Relaxed structures from a DFT study of interstitial Mo at the Frank partial of vacancy type in Si (Fd-3m)

They can include metastable forms and reference structures, such as a clean host or a free molecule. Learned potentials proposed many of the starting structures, and made any amorphous part.

The defect in the dipole's cell (MoSi616, charge +1, net moment 1 μB), relaxed in r2SCAN:
617
Lattice="21.269 -20.057 -2.2998 19.0102 20.057 1.6686 0 0 15.3992" pbc="T T T"
Si 31.863 -7.051 -0.556
Si 34.043 -6.053 -0.588
Si 34.053 -3.66 -0.612
Si 29.587 -3.152 -0.612
Si 36.283 -2.787 -0.622
Si 23.005 -13.381 -0.361
Si 23.032 -11.029 -0.366
Si 29.717 -10.593 -0.447
Si 25.26 -10.156 -0.395
Si 25.29 -7.797 -0.395
Si 20.737 -7.296 -0.358
Si 27.48 -6.794 -0.434
Si 20.727 -4.989 -0.352
Si 27.507 -4.418 -0.42
Si 22.929 -4.21 -0.362
Si 18.591 -1.137 -0.365
Si 18.448 -17.278 -0.341
Si 20.721 -16.521 -0.347
Si 20.751 -14.171 -0.339
Si 16.201 -13.328 -0.311
Si 16.202 -10.964 -0.291
Si 18.485 -10.342 -0.329
Si 18.496 -8.022 -0.336
Si 14.017 -6.883 -0.291
Si 14.032 -4.547 -0.329
Si 16.339 -4.171 -0.343
Si 22.752 -1.93 -0.29
Si 11.752 -9.699 -0.18
Si 11.724 -7.311 -0.16
Si 24.861 -1.106 -0.217
Si 7.36 -6.055 -0.084
Si 24.834 1.163 -0.12
Si 7.393 -3.636 -0.043
Si 9.661 -2.883 -0.047
Si 2.824 -0.381 0.042
Si 27.118 1.386 0.043
Si 7.312 0.441 0.13
Si 9.547 -0.345 0.241
Si 30.748 0.322 1.074
Si 32.976 -0.452 1.196
Si 30.733 -3.892 1.321
Si 32.918 -2.884 1.312
Si 13.176 -1.366 1.276
Si 39.708 -0.379 1.303
Si 37.461 0.396 1.279
Si 30.722 -6.321 1.371
Si 15.454 -1.138 1.434
Si 30.591 2.804 1.4
Si 32.896 3.574 1.411
Si 32.93 6.118 1.402
Si 26.374 -13.252 1.537
Si 26.4 -10.876 1.525
Si 28.58 -9.876 1.484
Si 28.615 -7.487 1.479
Si 24.125 -7.134 1.537
Si 26.311 -3.855 1.529
Si 15.429 1.128 1.531
Si 28.585 7.335 1.487
Si 28.522 9.733 1.519
Si 21.868 -17.287 1.576
Si 24.125 -16.487 1.569
Si 17.327 -14.12 1.614
Si 24.147 -14.124 1.561
Si 19.604 -13.42 1.589
Si 19.628 -11.081 1.591
Si 21.882 -10.313 1.564
Si 15.109 -10.099 1.639
Si 21.898 -7.98 1.563
Si 15.106 -7.753 1.627
Si 17.396 -7.243 1.592
Si 17.416 -4.945 1.582
Si 24.121 -4.806 1.554
Si 19.634 -4.226 1.576
Si 12.964 -3.654 1.595
Si 19.604 -1.92 1.569
Si 21.746 -1.147 1.631
Si 17.536 1.95 1.606
Si 26.279 6.914 1.611
Si 21.801 10.359 1.65
Si 24.083 10.98 1.616
Si 24.096 13.342 1.624
Si 12.835 -10.646 1.713
Si 26.067 -1.567 1.714
Si 21.696 1.153 1.682
Si 17.356 4.229 1.679
Si 23.922 4.192 1.672
Si 12.774 4.423 1.738
Si 26.221 4.585 1.685
Si 19.555 5.007 1.67
Si 19.549 7.314 1.676
Si 14.994 7.808 1.714
Si 21.788 8.041 1.656
Si 15.026 10.167 1.715
Si 17.253 11.044 1.686
Si 17.283 13.396 1.682
Si 19.538 14.187 1.662
Si 19.567 16.538 1.668
Si 21.84 17.292 1.661
Si 8.414 -6.999 1.824
Si 10.655 -6.362 1.79
Si 10.66 -3.944 1.837
Si 23.838 1.92 1.787
Si 12.803 6.801 1.753
Si 10.568 10.601 1.767
Si 3.979 -3.552 1.91
Si 6.249 -2.802 1.899
Si 3.999 2.802 1.944
Si 10.693 3.149 1.932
Si 6.233 3.664 1.935
Si 6.244 6.058 1.909
Si 8.422 7.059 1.877
Si 6.198 -0.388 2.029
Si 27.683 0.137 2.028
Si 3.961 0.408 1.979
Si 10.566 0.683 2.222
Si 29.717 -0.675 2.951
Si 12.603 -0.117 3.143
Si 34.088 0.395 3.142
Si 34.054 -3.66 3.24
Si 29.59 -3.142 3.238
Si 36.285 -2.79 3.228
Si 36.327 -0.395 3.193
Si 31.864 -7.052 3.294
Si 34.042 -6.053 3.264
Si 34.055 2.815 3.314
Si 36.322 3.575 3.261
Si 29.619 3.964 3.335
Si 31.854 7.023 3.342
Si 29.717 -10.593 3.403
Si 27.481 -6.79 3.416
Si 27.507 -4.412 3.43
Si 16.45 -1.9 3.379
Si 29.622 6.379 3.396
Si 18.448 -17.279 3.515
Si 20.72 -16.521 3.504
Si 20.747 -14.171 3.509
Si 23.003 -13.381 3.489
Si 16.188 -13.321 3.545
Si 23.032 -11.029 3.484
Si 18.484 -10.34 3.52
Si 25.26 -10.155 3.455
Si 18.498 -8.022 3.513
Si 25.291 -7.795 3.455
Si 20.737 -7.297 3.492
Si 20.727 -4.99 3.498
Si 14.034 -4.547 3.52
Si 16.339 -4.17 3.506
Si 22.927 -4.214 3.489
Si 18.592 -1.136 3.484
Si 18.541 1.164 3.534
Si 14.22 1.584 3.451
Si 25.183 7.775 3.544
Si 25.173 10.119 3.534
Si 27.446 10.667 3.462
Si 16.202 -10.959 3.555
Si 14.017 -6.881 3.556
Si 22.751 -1.935 3.56
Si 24.858 -1.112 3.635
Si 20.683 1.937 3.598
Si 27.316 3.67 3.584
Si 13.973 3.87 3.638
Si 20.641 4.243 3.595
Si 16.162 4.822 3.614
Si 22.855 4.966 3.596
Si 16.161 7.149 3.631
Si 22.892 7.263 3.577
Si 18.387 7.997 3.606
Si 18.405 10.329 3.606
Si 13.885 10.885 3.646
Si 20.658 11.1 3.58
Si 13.913 13.261 3.635
Si 20.685 13.438 3.582
Si 16.138 14.138 3.61
Si 22.961 14.141 3.558
Si 16.16 16.503 3.602
Si 18.418 17.301 3.596
Si 11.758 -9.712 3.653
Si 11.728 -7.325 3.686
Si 24.829 1.153 3.733
Si 11.669 7.496 3.691
Si 11.705 9.885 3.686
Si 7.36 -6.055 3.766
Si 7.393 -3.636 3.807
Si 9.661 -2.882 3.803
Si 9.563 6.327 3.801
Si 2.823 -0.381 3.892
Si 0.577 0.394 3.868
Si 27.107 1.382 3.895
Si 7.367 2.878 3.863
Si 9.549 3.895 3.85
Si 7.313 0.441 3.98
Si 9.548 -0.345 4.091
Si 30.736 0.359 4.929
Si 32.969 -0.429 5.043
Si 13.176 -1.367 5.125
Si 37.464 0.394 5.13
Si 30.723 -6.317 5.219
Si 30.735 -3.885 5.17
Si 32.916 -2.868 5.157
Si 39.71 -0.38 5.154
Si 30.614 2.897 5.219
Si 32.875 3.664 5.227
Si 28.58 -9.875 5.333
Si 28.616 -7.484 5.328
Si 15.454 -1.137 5.283
Si 32.922 6.081 5.251
Si 28.553 7.348 5.34
Si 21.868 -17.286 5.426
Si 24.125 -16.486 5.419
Si 24.147 -14.123 5.41
Si 19.6 -13.421 5.438
Si 26.375 -13.252 5.386
Si 19.627 -11.082 5.439
Si 26.401 -10.875 5.374
Si 21.881 -10.313 5.413
Si 21.898 -7.981 5.412
Si 17.396 -7.242 5.441
Si 24.125 -7.134 5.388
Si 17.417 -4.944 5.431
Si 24.121 -4.807 5.404
Si 19.634 -4.226 5.426
Si 26.31 -3.856 5.38
Si 12.964 -3.655 5.443
Si 19.604 -1.92 5.418
Si 15.429 1.128 5.38
Si 28.523 9.737 5.368
Si 17.322 -14.123 5.462
Si 15.109 -10.095 5.487
Si 15.107 -7.75 5.474
Si 21.746 -1.148 5.481
Si 21.693 1.151 5.532
Si 17.536 1.95 5.455
Si 17.354 4.228 5.53
Si 23.94 4.187 5.514
Si 26.245 4.568 5.502
Si 19.552 5.008 5.523
Si 26.265 6.902 5.465
Si 19.55 7.314 5.526
Si 21.789 8.041 5.505
Si 21.801 10.359 5.5
Si 17.253 11.044 5.535
Si 24.082 10.98 5.467
Si 24.096 13.342 5.474
Si 17.283 13.396 5.532
Si 19.538 14.187 5.512
Si 19.567 16.537 5.518
Si 21.84 17.292 5.51
Si 12.835 -10.643 5.558
Si 10.656 -6.367 5.634
Si 26.065 -1.57 5.565
Si 23.834 1.917 5.637
Si 12.774 4.423 5.588
Si 12.804 6.801 5.604
Si 14.995 7.808 5.564
Si 15.026 10.167 5.565
Si 10.568 10.601 5.618
Si 8.414 -7 5.674
Si 10.661 -3.949 5.684
Si 6.249 -2.802 5.749
Si 8.422 7.059 5.727
Si 3.979 -3.551 5.76
Si 3.961 0.408 5.829
Si 3.999 2.802 5.794
Si 10.693 3.149 5.782
Si 6.233 3.664 5.785
Si 6.245 6.058 5.759
Si 6.198 -0.388 5.878
Si 27.68 0.133 5.876
Si 10.566 0.684 6.072
Si 29.717 -0.671 6.796
Si 36.323 -0.395 7.041
Si 12.604 -0.117 6.993
Si 34.087 0.402 6.991
Si 31.863 -7.048 7.143
Si 34.041 -6.048 7.111
Si 34.052 -3.652 7.086
Si 29.59 -3.138 7.088
Si 36.285 -2.789 7.077
Si 34.034 2.817 7.121
Si 36.303 3.571 7.11
Si 16.45 -1.9 7.228
Si 29.616 3.971 7.185
Si 29.627 6.389 7.236
Si 31.867 7.027 7.195
Si 23.004 -13.381 7.337
Si 23.033 -11.029 7.333
Si 29.717 -10.591 7.252
Si 25.261 -10.155 7.305
Si 25.291 -7.795 7.305
Si 20.737 -7.297 7.342
Si 27.481 -6.79 7.266
Si 20.727 -4.99 7.347
Si 27.509 -4.412 7.28
Si 22.927 -4.213 7.338
Si 18.592 -1.136 7.333
Si 14.221 1.584 7.3
Si 27.447 10.668 7.311
Si 18.445 -17.278 7.357
Si 20.718 -16.521 7.353
Si 20.749 -14.171 7.356
Si 16.188 -13.32 7.396
Si 16.202 -10.958 7.402
Si 18.484 -10.34 7.369
Si 18.498 -8.022 7.362
Si 14.017 -6.881 7.404
Si 14.034 -4.547 7.369
Si 16.339 -4.17 7.354
Si 22.749 -1.935 7.41
Si 18.539 1.164 7.384
Si 20.68 1.937 7.447
Si 27.314 3.673 7.425
Si 20.647 4.242 7.442
Si 22.864 4.963 7.437
Si 22.888 7.261 7.428
Si 25.177 7.772 7.395
Si 25.174 10.116 7.382
Si 20.658 11.1 7.43
Si 20.685 13.438 7.432
Si 22.961 14.142 7.407
Si 18.418 17.3 7.446
Si 11.758 -9.712 7.5
Si 11.728 -7.325 7.533
Si 24.857 -1.113 7.485
Si 13.972 3.87 7.489
Si 16.16 4.821 7.464
Si 16.162 7.148 7.481
Si 11.669 7.495 7.541
Si 18.389 7.997 7.456
Si 11.705 9.885 7.536
Si 18.405 10.33 7.456
Si 13.885 10.885 7.496
Si 13.913 13.261 7.485
Si 16.139 14.137 7.46
Si 16.161 16.501 7.453
Si 7.36 -6.055 7.614
Si 9.661 -2.881 7.649
Si 24.83 1.153 7.582
Si 7.393 -3.635 7.656
Si 2.824 -0.381 7.742
Si 0.578 0.394 7.718
Si 27.108 1.384 7.742
Si 7.368 2.878 7.713
Si 9.549 3.895 7.7
Si 9.562 6.327 7.651
Si 7.313 0.441 7.829
Si 9.547 -0.345 7.939
Si 30.736 0.361 8.776
Si 32.969 -0.43 8.888
Si 30.735 -3.883 9.019
Si 32.916 -2.868 9.008
Si 13.176 -1.367 8.975
Si 39.709 -0.379 9.003
Si 37.463 0.395 8.977
Si 30.722 -6.316 9.07
Si 15.454 -1.138 9.132
Si 30.615 2.897 9.065
Si 32.875 3.664 9.05
Si 32.923 6.08 9.106
Si 26.374 -13.251 9.236
Si 26.401 -10.875 9.224
Si 28.58 -9.874 9.184
Si 28.616 -7.484 9.178
Si 24.125 -7.134 9.238
Si 26.311 -3.856 9.23
Si 15.428 1.128 9.23
Si 28.556 7.345 9.186
Si 28.524 9.735 9.217
Si 21.867 -17.286 9.274
Si 24.125 -16.486 9.268
Si 17.331 -14.12 9.308
Si 24.147 -14.123 9.259
Si 19.607 -13.42 9.286
Si 19.629 -11.081 9.287
Si 21.883 -10.312 9.263
Si 15.111 -10.098 9.334
Si 21.898 -7.98 9.262
Si 15.106 -7.752 9.322
Si 17.396 -7.243 9.289
Si 17.416 -4.945 9.279
Si 24.121 -4.807 9.253
Si 19.634 -4.227 9.275
Si 12.964 -3.655 9.292
Si 19.603 -1.921 9.268
Si 21.745 -1.149 9.331
Si 17.536 1.95 9.306
Si 26.245 4.568 9.347
Si 26.267 6.901 9.313
Si 21.802 10.359 9.349
Si 24.082 10.981 9.313
Si 24.096 13.342 9.323
Si 12.836 -10.645 9.403
Si 26.065 -1.57 9.415
Si 21.692 1.151 9.381
Si 17.355 4.228 9.378
Si 23.941 4.187 9.361
Si 12.773 4.423 9.438
Si 19.553 5.007 9.368
Si 19.551 7.314 9.377
Si 14.995 7.807 9.413
Si 21.791 8.041 9.357
Si 15.027 10.166 9.414
Si 17.253 11.043 9.386
Si 17.284 13.396 9.382
Si 19.539 14.187 9.362
Si 19.568 16.537 9.368
Si 21.84 17.292 9.36
Si 8.415 -7 9.523
Si 10.654 -6.361 9.479
Si 10.659 -3.944 9.532
Si 23.833 1.917 9.484
Si 12.804 6.801 9.453
Si 10.568 10.603 9.467
Si 3.98 -3.552 9.61
Si 6.249 -2.802 9.598
Si 3.999 2.802 9.643
Si 10.693 3.148 9.632
Si 6.233 3.664 9.634
Si 6.244 6.059 9.609
Si 8.422 7.06 9.576
Si 6.198 -0.388 9.729
Si 27.68 0.134 9.724
Si 3.961 0.408 9.679
Si 10.565 0.683 9.921
Si 29.719 -0.668 10.643
Si 12.603 -0.118 10.842
Si 34.087 0.394 10.84
Si 34.055 -3.661 10.931
Si 29.591 -3.138 10.939
Si 36.285 -2.79 10.927
Si 36.326 -0.394 10.89
Si 34.044 2.818 10.936
Si 31.864 -7.052 10.992
Si 34.043 -6.054 10.958
Si 36.315 3.575 10.962
Si 29.623 3.959 11.038
Si 31.856 7.023 11.046
Si 29.717 -10.593 11.102
Si 27.482 -6.789 11.116
Si 27.508 -4.41 11.131
Si 16.448 -1.901 11.078
Si 29.625 6.375 11.082
Si 18.447 -17.277 11.211
Si 20.72 -16.521 11.202
Si 20.751 -14.171 11.206
Si 23.005 -13.38 11.188
Si 16.206 -10.959 11.248
Si 23.032 -11.028 11.183
Si 18.488 -10.34 11.218
Si 25.261 -10.154 11.155
Si 18.497 -8.021 11.211
Si 25.291 -7.795 11.155
Si 20.738 -7.297 11.192
Si 20.726 -4.99 11.196
Si 14.032 -4.547 11.219
Si 16.338 -4.172 11.204
Si 22.927 -4.213 11.188
Si 18.591 -1.137 11.183
Si 18.54 1.163 11.235
Si 14.22 1.584 11.15
Si 25.186 7.776 11.245
Si 25.173 10.119 11.23
Si 27.448 10.666 11.158
Si 16.214 -13.323 11.251
Si 11.753 -9.699 11.332
Si 14.017 -6.884 11.252
Si 22.75 -1.934 11.26
Si 24.858 -1.112 11.335
Si 20.681 1.937 11.297
Si 27.317 3.669 11.268
Si 13.973 3.87 11.338
Si 20.644 4.243 11.289
Si 16.162 4.821 11.314
Si 22.86 4.965 11.281
Si 16.161 7.148 11.331
Si 22.894 7.262 11.28
Si 18.387 7.997 11.306
Si 18.405 10.329 11.306
Si 13.885 10.885 11.343
Si 20.658 11.1 11.279
Si 13.913 13.261 11.331
Si 20.685 13.438 11.282
Si 16.139 14.137 11.31
Si 22.961 14.142 11.257
Si 16.161 16.501 11.302
Si 18.418 17.3 11.295
Si 11.723 -7.311 11.379
Si 24.829 1.153 11.429
Si 11.669 7.495 11.39
Si 11.705 9.885 11.385
Si 7.36 -6.055 11.464
Si 7.393 -3.636 11.506
Si 9.661 -2.883 11.5
Si 9.549 3.895 11.55
Si 9.562 6.327 11.5
Si 2.823 -0.381 11.592
Si 0.576 0.394 11.568
Si 27.106 1.384 11.59
Si 7.367 2.878 11.562
Si 7.312 0.441 11.679
Si 9.547 -0.345 11.79
Si 30.759 0.324 12.636
Si 32.982 -0.459 12.735
Si 13.175 -1.367 12.825
Si 37.461 0.396 12.828
Si 30.723 -6.322 12.918
Si 30.734 -3.893 12.869
Si 32.92 -2.889 12.854
Si 39.708 -0.379 12.853
Si 30.563 2.82 12.916
Si 32.903 3.613 12.878
Si 28.58 -9.876 13.033
Si 28.616 -7.487 13.028
Si 15.453 -1.139 12.983
Si 32.946 6.13 12.954
Si 28.587 7.332 13.041
Si 21.868 -17.286 13.125
Si 24.126 -16.487 13.118
Si 24.148 -14.124 13.11
Si 19.611 -13.421 13.138
Si 26.375 -13.252 13.086
Si 19.628 -11.082 13.139
Si 26.4 -10.876 13.074
Si 21.882 -10.313 13.113
Si 21.898 -7.981 13.112
Si 17.395 -7.248 13.14
Si 24.125 -7.134 13.088
Si 17.411 -4.946 13.13
Si 24.121 -4.806 13.103
Si 19.633 -4.229 13.125
Si 26.31 -3.855 13.08
Si 12.965 -3.656 13.143
Si 19.601 -1.922 13.118
Si 15.428 1.127 13.08
Si 28.523 9.732 13.066
Si 17.339 -14.125 13.164
Si 15.121 -10.104 13.186
Si 15.1 -7.751 13.175
Si 21.745 -1.149 13.18
Si 21.692 1.152 13.232
Si 17.536 1.949 13.155
Si 17.356 4.228 13.229
Si 23.931 4.191 13.206
Si 26.233 4.584 13.172
Si 19.555 5.007 13.219
Si 26.281 6.914 13.167
Si 19.549 7.314 13.226
Si 21.789 8.041 13.205
Si 21.802 10.359 13.199
Si 17.253 11.044 13.235
Si 24.083 10.98 13.164
Si 24.096 13.342 13.174
Si 17.283 13.396 13.232
Si 19.538 14.187 13.211
Si 19.567 16.538 13.218
Si 21.84 17.292 13.21
Si 12.822 -10.573 13.257
Si 10.656 -6.365 13.334
Si 26.069 -1.567 13.264
Si 23.835 1.919 13.333
Si 12.774 4.423 13.288
Si 12.804 6.801 13.303
Si 14.994 7.808 13.263
Si 15.026 10.167 13.264
Si 10.568 10.601 13.316
Si 8.413 -7 13.373
Si 10.659 -3.945 13.384
Si 6.249 -2.802 13.448
Si 8.422 7.059 13.426
Si 3.979 -3.552 13.46
Si 3.961 0.408 13.529
Si 3.999 2.802 13.492
Si 10.693 3.149 13.481
Si 6.233 3.664 13.484
Si 6.244 6.058 13.458
Si 6.198 -0.388 13.578
Si 27.686 0.139 13.571
Si 10.565 0.683 13.772
Si 29.714 -0.69 14.495
Si 36.322 -0.388 14.741
Si 12.603 -0.118 14.693
Si 34.069 0.377 14.687
Si 34.063 2.771 14.825
Si 36.31 3.573 14.81
Si 16.448 -1.901 14.929
Si 29.51 3.819 14.886
Mo 31.791 4.522 14.868
Si 29.66 6.384 14.941
Si 31.92 7.104 14.894
Si 14.22 1.584 15
Si 27.45 10.664 15.009
Si 18.54 1.164 15.084
Si 20.682 1.937 15.147
Si 27.219 3.698 15.137
Si 20.647 4.243 15.141
Si 22.865 4.966 15.136
Si 22.89 7.263 15.127
Si 25.182 7.774 15.094
Si 25.174 10.119 15.082
Si 20.658 11.1 15.129
Si 20.685 13.439 15.132
Si 22.961 14.141 15.107
Si 18.418 17.301 15.146
Si 13.973 3.87 15.188
Si 16.161 4.821 15.164
Si 16.161 7.148 15.18
Si 11.669 7.496 15.24
Si 18.387 7.997 15.155
Si 11.705 9.886 15.235
Si 18.405 10.33 15.155
Si 13.885 10.886 15.194
Si 13.913 13.262 15.182
Si 16.138 14.138 15.16
Si 16.16 16.503 15.153
Si 9.562 6.327 15.35
Si 0.577 0.394 15.417
Si 7.367 2.878 15.412
Si 9.549 3.895 15.4
